Q: What does DFT (PBE) give for a two-dimensional crystal of ZnCl2 (under an in-plane biaxial strain of -1%)?
A: The electron affinity is 3.28 eV.

Q: What does DFT-LDA give for a two-dimensional crystal of Ge2PBr?
A: The electron affinity is 4.75 eV.

Task: estimate the HSE06@PBE result for a two-dimensional crystal of GaS.
Answer: electron affinity 3.50 eV

Task: estimate the PBE+rVV10L result for a two-dimensional crystal of W2MoS6.
Answer: electron affinity 3.91 eV

Task: estimate the PW91 result for a two-dimensional crystal of Ga2SeS (remark: doubtful).
Answer: electron affinity 4.24 eV

Task: estimate the DFT (PBE) result for a two-dimensional crystal of ZnO.
Answer: electron affinity 3.61 eV

Q: What does HSE06 hybrid DFT give for a two-dimensional crystal of PbI2?
A: The electron affinity is 3.55 eV.

Task: estimate the r2SCAN meta-GGA result for a two-dimensional crystal of Hf2TiS6.
Answer: electron affinity 5.59 eV

Task: estimate the rev-vdW-DF2 result for a sheet of GeSc2Se4 (+0.75% biaxial strain in its plane) (remark: doubtful).
Answer: electron affinity 5.15 eV

Task: estimate the r2SCAN meta-GGA result for a two-dimensional crystal of H2ZnO2 (under an in-plane biaxial strain of +1%).
Answer: electron affinity 1.15 eV

Q: What does r2SCAN meta-GGA give for a two-dimensional crystal of V2S3Se (in the unit cell of Mo2S3Se) (remark: doubtful)?
A: The electron affinity is 5.46 eV.

Task: estimate the PBE+D3 result for a sheet of Ge2CO2.
Answer: electron affinity 6.14 eV

Task: estimate the DFT (PBE) result for a two-dimensional crystal of Sn2PtS3Se3 (remark: doubtful).
Answer: electron affinity 4.63 eV

Task: estimate the r²SCAN+D3(BJ) result for a two-dimensional crystal of ScInSe2Te (remark: doubtful).
Answer: electron affinity 4.66 eV

Q: What does revPBE+D3(BJ) give for a sheet of SnCdO2 (remark: doubtful)?
A: The electron affinity is 1.83 eV.

Q: What does HSEsol give for a two-dimensional crystal of InBiSTe2 (remark: doubtful)?
A: The electron affinity is 4.89 eV.

Task: estimate the DFT (PBE) result for a two-dimensional crystal of GeS.
Answer: electron affinity 3.34 eV

Q: What does rSCAN give for a two-dimensional crystal of CuF2 (under an in-plane biaxial strain of +2.4%)?
A: The electron affinity is 6.48 eV.

Q: What does HSE06@PBE give for a sheet of PbSb2Te4?
A: The electron affinity is 4.22 eV.

Task: estimate the PBE0@PBE result for a two-dimensional crystal of Zn2PI (remark: doubtful).
Answer: electron affinity 1.97 eV

Q: What does SCAN give for a sheet of GeSe2?
A: The electron affinity is 4.22 eV.

Q: What does PBE+D4 give for a two-dimensional crystal of GaSe?
A: The electron affinity is 3.72 eV.

Q: What does DFT (PBE) give for a two-dimensional crystal of PbSe (under an in-plane biaxial strain of +2.4%)?
A: The electron affinity is 3.37 eV.

Task: estimate the DFT (PBEsol) result for a two-dimensional crystal of RuNiBr6 (remark: doubtful).
Answer: electron affinity 5.74 eV